Task: estimate the r2SCAN+U result for Cs8Fe8SnGe15O48 in P1, #1.
Answer: D_calc 4.02 g cm⁻³ and ΔE vs. competing phases 23 meV per atom

Task: estimate the r2SCAN+rVV10 result for RbNaLi6Si8O20 in C2/m, #12.
Answer: D_calc 2.56 g cm⁻³, ΔE vs. competing phases 23 meV per atom and cohesive energy of the solid 5.80 eV/atom

Q: What does r²SCAN give for LuCo4B4 in P42/nmc?
A: The D_calc is 8.91 g cm⁻³, the ΔE vs. competing phases is -10 meV per atom and the DOS at the Fermi level is 0.33 per eV per atom.

Task: estimate the r²SCAN result for NaY11Zr3TcO24 in P1.
Answer: D_calc 5.15 g cm⁻³, ΔE vs. competing phases 80 meV per atom and cohesive energy of the solid 7.02 eV/atom

Task: estimate the r2SCAN+rVV10 result for CaMgSe2 in Fd-3m, #227.
Answer: D_calc 4.02 g cm⁻³, ΔE vs. competing phases 20 meV per atom and cohesive energy of the solid 4.24 eV/atom

Task: estimate the r²SCAN result for ordered In0.5Al0.5F2 in C2/c, #15.
Answer: D_calc 4.50 g cm⁻³, ΔE vs. competing phases 22 meV per atom and cohesive energy of the solid 4.77 eV/atom

Q: What does GGA-PBEsol give for Bi2CuHf4S11Cl in P2_1/m, #11?
A: The D_calc is 6.08 g cm⁻³ and the ΔE vs. competing phases is 48 meV per atom.

Task: estimate the r²SCAN result for Na5Mg4Au5Sc2Sn4O20 in P-1.
Answer: D_calc 6.96 g cm⁻³ and cohesive energy of the solid 4.69 eV/atom

Task: estimate the r2SCAN+rVV10 result for In25Se24 in C2/m, #12.
Answer: D_calc 5.35 g cm⁻³, ΔE vs. competing phases 35 meV per atom, cohesive energy of the solid 3.28 eV/atom and DOS at the Fermi level 0.14 per eV per atom

Q: What does r²SCAN give for vanadium monoxide in R-3, #148?
A: The D_calc is 5.53 g cm⁻³ and the cohesive energy of the solid is 6.00 eV/atom.
Experimentally, VO (Fm-3m) has a cohesive energy of 1195 kJ/mol, or 6.193 eV per atom (heats of formation). Experimentally, VO (rock-salt, Fm-3m) has a density of 5.758 g/cm³ (287 K).

Q: What does r²SCAN give for LiAg2GaAl2O6 in R-3m, #166?
A: The D_calc is 5.95 g cm⁻³, the ΔE vs. competing phases is 20 meV per atom and the cohesive energy of the solid is 5.04 eV/atom.

Q: What does r²SCAN give for Cs2Sn2O3 in I2_13, #199?
A: The D_calc is 4.98 g cm⁻³, the ΔE vs. competing phases is 10 meV per atom and the cohesive energy of the solid is 3.89 eV/atom.
When Cs2Sn2O3 (orthorhombic, Pnma) is measured, the density is 4.84 g/cm³.

Task: estimate the r²SCAN result for Ir23Ge3O3 in P-1, #2.
Answer: D_calc 18.51 g cm⁻³, ΔE vs. competing phases 98 meV per atom, cohesive energy of the solid 6.56 eV/atom and DOS at the Fermi level 0.69 per eV per atom

Q: What does r²SCAN give for InTe in R3m?
A: The D_calc is 5.36 g cm⁻³, the ΔE vs. competing phases is -52 meV per atom and the cohesive energy of the solid is 2.81 eV/atom.
Measurements on InTe (tetragonal, I4/mcm) find a density of 6.29 g/cm³.

Q: What does r²SCAN give for VW8O25 in P2_1/m, #11?
A: The D_calc is 6.89 g cm⁻³, the ΔE vs. competing phases is 25 meV per atom, the cohesive energy of the solid is 6.42 eV/atom and the DOS at the Fermi level is 0.11 per eV per atom.

Task: estimate the r²SCAN result for Ba2Sc2O5 in Pbcm, #57.
Answer: D_calc 5.03 g cm⁻³, ΔE vs. competing phases 33 meV per atom and cohesive energy of the solid 6.33 eV/atom

Task: estimate the r²SCAN result for Fe2ReIn in Cmcm, #63.
Answer: D_calc 10.71 g cm⁻³, ΔE vs. competing phases 48 meV per atom, cohesive energy of the solid 4.77 eV/atom and DOS at the Fermi level 0.55 per eV per atom

Q: What does r²SCAN give for ZnB4N4 in P31m, #157?
A: The D_calc is 2.45 g cm⁻³, the ΔE vs. competing phases is 122 meV per atom and the cohesive energy of the solid is 6.15 eV/atom.

Q: What does r²SCAN give for YHf2ZrN5 in Cmcm, #63?
A: The D_calc is 8.85 g cm⁻³, the ΔE vs. competing phases is -26 meV per atom and the cohesive energy of the solid is 7.09 eV/atom.

Task: estimate the r²SCAN result for Hf2Zr2C2O2N in R-3m, #166.
Answer: D_calc 9.28 g cm⁻³, ΔE vs. competing phases 119 meV per atom, cohesive energy of the solid 7.61 eV/atom and DOS at the Fermi level 0.13 per eV per atom

Q: What does r²SCAN give for Pt8Al in C2/m, #12?
A: The D_calc is 19.46 g cm⁻³, the ΔE vs. competing phases is 9 meV per atom, the cohesive energy of the solid is 5.76 eV/atom and the DOS at the Fermi level is 1.06 per eV per atom.

Q: What does HSEsol give for Sm3BiO6 in Ia-3?
A: The D_calc is 7.81 g cm⁻³ and the ΔE vs. competing phases is 22 meV per atom.

Q: What does r²SCAN give for Th2O2S in P-3m1, #164?
A: The D_calc is 9.63 g cm⁻³, the ΔE vs. competing phases is 31 meV per atom, the cohesive energy of the solid is 7.41 eV/atom and the DOS at the Fermi level is 0.28 per eV per atom.

Q: What does r2SCANh give for Sr2CdGe3(PO4)6 in Cm, #8?
A: The D_calc is 4.14 g cm⁻³ and the ΔE vs. competing phases is 15 meV per atom.

Q: What does r2SCAN+rVV10 give for Mg4CdIn2Ga4O8(PO4)4 in C2/m, #12?
A: The D_calc is 4.84 g cm⁻³, the ΔE vs. competing phases is 47 meV per atom and the cohesive energy of the solid is 5.21 eV/atom.

Task: estimate the r²SCAN result for Mg3TeO6 in R-3.
Answer: D_calc 4.50 g cm⁻³, ΔE vs. competing phases -50 meV per atom and cohesive energy of the solid 4.79 eV/atom
In experiments on it, the density is 4.47 g/cm³ (rhombohedral Mg3TeO6 type, X-ray density).

Task: estimate the r²SCAN result for NaCaZrTaO6 in P2_1, #4.
Answer: D_calc 5.81 g cm⁻³, ΔE vs. competing phases -17 meV per atom and cohesive energy of the solid 6.65 eV/atom

Q: What does r2SCAN+rVV10 give for AcCdSbSe in Pmmn, #59?
A: The D_calc is 7.12 g cm⁻³, the ΔE vs. competing phases is 99 meV per atom, the cohesive energy of the solid is 3.90 eV/atom and the DOS at the Fermi level is 0.09 per eV per atom.

Task: estimate the r2SCAN+U result for dibarium ferrite in Cccm, #66.
Answer: D_calc 5.84 g cm⁻³

Task: estimate the GGA-PBEsol result for KSr3Ir2Ta2O12 in P4_2/n, #86.
Answer: D_calc 8.31 g cm⁻³, ΔE vs. competing phases 15 meV per atom and DOS at the Fermi level 0.42 per eV per atom

Q: What does r²SCAN give for Li2HfN2 in P-3m1?
A: The D_calc is 7.40 g cm⁻³, the ΔE vs. competing phases is -111 meV per atom and the cohesive energy of the solid is 5.20 eV/atom.

Task: estimate the HSE result for BaMo6O12 in I4/m, #87.
Answer: D_calc 6.64 g cm⁻³